Computed values

| Compound | Space group | Case | Method | Remark | Quadrupole coupling eQVzz/h of ¹⁷O [MHz] |
|---|---|---|---|---|---|
| monoclinic ZrO2 | P21/c | Sr on Zr's site next to Ta on Zr's site, charge -2, spin 1/2, about C1 symmetry, nucleus: O with 1 Zr at 1.99 Å, 1 Ta at 2.00 Å and 1 Sr at 2.44 Å, 2.0 Å from the atom with the most spin | DD-PBE0 on HSE06 geometries | the sign means little, as η is near 1 | -1.83 |